DFT results

compound  system  functional  remark  BE(C 1s) relative to E_vac of the surface prior to adsorption (single-line experimental calibration) [eV]
hydroxylated m-ZrO₂(-111) with 2.3 terminal OH, 2.3 bridging OH and 2.3 H₂O per nm²  C atom (in C9H24HfN3; bonded to 2 H, N and C; one of 3 alike) of the adsorbed product of the step O-H* + Hf(NEtMe)4 → O-Hf(NEtMe)3* + HNEtMe, θ = 0.75 nm⁻²  r²SCAN ΔSCF on r²SCAN+rVV10 geometries  its lab check passed, but had no case like this; the product may have lower forms  290.00